Simulation summary

compound; system; functional; remark; result
amorphous SiO2 functionalized with Si-CH3 at 4.1 groups per nm²; etch step (*O)2Si(CH3)2 + H2O(g) → (*O)2Si(CH3)(OH) + CH4(g) (H2O replacing CH3), site: Si, initial bonds: O 1.64 Å, O 1.65 Å, C 1.84 Å, C 1.85 Å, bond broken: 1.85 Å, cell area: 1.45 nm²; RPBE//r²SCAN+rVV10; "not checked against measurements; one patch of a glass that a learned potential made; one site of one small amorphous model"; adsorption energy ΔE_ads of the unreacted species (more negative = more strongly bound) -0.01 eV
(110) surface of silicon with every outermost atom terminated by a single hydrogen atom; etch step (*Si)(*SiH)2Si(CH3) + H2O(g) → (*Si)(*SiH)Si(CH3)(OH) + *SiH2 (H2O breaking the Si-Si chain bond), periodic slab with a lateral area of 1.25 nm²; HSE06-D3(BJ)//r²SCAN+rVV10; not checked against measurements; "adsorption energy ΔE_ads of the unreacted species (more negative = more strongly bound) -0.17 eV; energy of reaction (infinitely separated reactants to product) 0.79 eV"
otherwise chlorine-terminated Ge(001) 2x1 surface; reaction Si3H8(g) → SiH(SiH3)2* + H* (dissociative adsorption) at the two atoms of one dimer (bare Ge and bare Ge), 2.56 nm² slab cell; HSE06-D3(BJ)//r²SCAN+rVV10 with a ωB97M-V cluster correction; not checked against measurements; "E_ads of the unreacted molecule (negative = bound) -0.99 eV; E_rxn (product vs. separated reactants) -1.98 eV"
amorphous Al2O3 with 7.2 × 10¹⁴ F atoms/cm²; etch step HCl(g) → Cl (on 1 Al) + H (on 1 O), with the surface's O-Al and O-Al parted (HCl splitting its H-Cl bond, starting over Al and O), periodic slab with a lateral area of 1.11 nm²; RPBE//r²SCAN+rVV10; "not checked against measurements; one patch of a glass that a learned potential made; the surface is metastable, as it has a lower form"; adsorption energy ΔE_ads of the unreacted species (more negative = more strongly bound) -0.27 eV